Relaxed structures from a DFT study of the reaction Cu(dmap)2* → Cu(CH3N(CH3)CH2CH(CH2)O)(dmap)* + H* on Al-terminated θ-CuAl2(001) precovered with 1.6 dmap per nm²

They can include metastable forms and reference structures, such as a clean host or a free molecule. Learned potentials proposed many of the starting structures, and made any amorphous part.

A slab (Al80C15Cu30H36N3O3), relaxed in rev-vdW-DF2 with the first 60 atoms held:
167
Lattice="13.5152 0 0 0 13.5152 0 0 0 27.5" pbc="T T F"
Al 2.275 0.068 6
Al 5.474 0.428 6
Al 13.447 2.275 6
Al 3.131 2.635 6
Al 7.681 2.771 6
Al 10.88 3.131 6
Al 5.338 4.978 6
Al 8.537 5.338 6
Al 13.087 5.474 6
Al 2.771 5.834 6
Al 10.744 7.681 6
Al 0.428 8.041 6
Al 4.978 8.177 6
Al 8.177 8.537 6
Al 2.635 10.384 6
Al 5.834 10.744 6
Al 10.384 10.88 6
Al 0.068 11.24 6
Al 8.041 13.087 6
Al 11.24 13.447 6
Cu 0 0 7.218
Cu 9.461 1.352 7.218
Cu 5.406 2.703 7.218
Cu 1.352 4.055 7.218
Cu 10.812 5.406 7.218
Cu 6.758 6.758 7.218
Cu 2.703 8.109 7.218
Cu 12.164 9.461 7.218
Cu 8.109 10.812 7.218
Cu 4.055 12.164 7.218
Al 3.987 0.924 8.435
Al 7.186 1.284 8.435
Al 11.736 1.419 8.435
Al 1.419 1.779 8.435
Al 9.393 3.627 8.435
Al 12.591 3.987 8.435
Al 3.627 4.122 8.435
Al 6.826 4.482 8.435
Al 1.284 6.33 8.435
Al 4.482 6.69 8.435
Al 9.033 6.826 8.435
Al 12.232 7.186 8.435
Al 6.69 9.033 8.435
Al 9.889 9.393 8.435
Al 0.924 9.529 8.435
Al 4.122 9.889 8.435
Al 12.096 11.736 8.435
Al 1.779 12.096 8.435
Al 6.33 12.232 8.435
Al 9.529 12.591 8.435
Cu 0 0 9.653
Cu 9.461 1.352 9.653
Cu 5.406 2.703 9.653
Cu 1.352 4.055 9.653
Cu 10.812 5.406 9.653
Cu 6.758 6.758 9.653
Cu 2.703 8.109 9.653
Cu 12.164 9.461 9.653
Cu 8.109 10.812 9.653
Cu 4.055 12.164 9.653
Al 11.216 13.403 10.72
Al 2.288 0.068 10.793
Al 5.521 0.415 10.764
Al 13.435 2.252 10.845
Al 3.142 2.605 10.79
Al 7.666 2.803 10.774
Al 10.936 3.085 10.778
Al 5.377 4.977 10.827
Al 8.509 5.343 10.795
Al 13.095 5.527 10.769
Al 2.795 5.813 10.783
Al 10.731 7.701 10.808
Al 0.417 8.05 10.819
Al 4.998 8.212 10.783
Al 8.189 8.548 10.807
Al 2.604 10.395 10.803
Al 5.833 10.725 10.788
Al 10.379 10.898 10.787
Al 0.068 11.248 10.844
Al 8.08 13.076 10.867
Cu 9.425 1.337 12.139
Cu 1.293 4.021 12.137
Cu 10.773 5.406 12.141
Cu 2.669 8.131 12.108
Cu 12.165 9.49 12.129
Cu 8.134 10.859 12.135
Cu 4.047 12.143 12.096
Cu 0.004 13.514 12.134
Cu 5.439 2.78 12.157
Cu 6.76 6.74 12.167
Al 9.198 3.664 12.826
Al 7.1 1.187 13.003
Al 1.634 1.69 12.992
Al 12.505 3.922 12.971
Al 3.565 4.174 13.034
Al 4.398 6.68 12.969
Al 9.078 7.027 13.014
Al 11.852 11.82 13
Al 4.11 0.88 13.118
Al 11.621 1.17 13.111
Al 1.214 6.34 13.066
Al 12.249 7.196 13.095
Al 6.674 9.068 13.075
Al 0.931 9.597 13.101
Al 4.173 9.86 13.065
Al 1.789 12.068 13.102
Al 6.29 12.231 13.053
Al 9.918 9.495 13.153
Al 6.339 4.695 13.543
Al 9.331 12.67 13.543
O 8.032 4.048 14.226
O 12.091 2.583 14.284
H 0.451 2.256 15.12
H 6.899 11.429 15.296
O 9.164 12.714 15.29
H 9.415 5.07 15.384
C 12.928 2.442 15.472
C 8.524 4.426 15.532
H 13.072 4.602 15.462
H 9.702 2.631 15.741
N 6.076 4.94 15.699
H 12.589 0.318 15.758
H 6.198 2.813 15.794
H 4.133 5.769 15.821
H 5.457 6.968 15.761
H 7.508 0.254 15.923
H 4.563 3.487 15.928
H 7.601 6.343 15.89
H 4.707 12.418 15.908
C 5.61 3.632 16.227
C 12.875 3.782 16.205
H 1.882 4.782 16.245
C 7.438 5.292 16.178
C 5.149 5.995 16.17
C 8.153 12.918 16.246
C 12.474 1.265 16.309
C 8.948 3.193 16.314
C 7.285 11.654 16.331
H 1.946 2.997 16.361
H 8.111 2.513 16.52
H 5.16 9.972 16.54
H 11.418 1.369 16.601
H 11.847 3.932 16.577
H 7.951 10.814 16.592
H 5.571 0.159 16.846
C 1.671 3.91 16.909
C 5.157 12.658 16.901
H 13.084 1.216 17.222
H 9.396 3.493 17.275
H 5.688 3.61 17.329
N 0.276 3.868 17.332
H 7.484 5.223 17.281
H 5.161 6.041 17.275
N 6.188 11.702 17.284
H 9.395 0.635 17.528
C 5.609 10.379 17.477
H 0.078 5.986 17.617
C 8.778 13.244 17.597
H 4.352 12.653 17.651
H 2.317 3.981 17.797
H 6.388 9.68 17.817
H 9.428 12.412 17.912
C 13.476 5.023 18.163
H 4.821 10.425 18.243
H 8.002 13.389 18.363
H 12.438 4.953 18.52
H 0.627 5.041 19.038
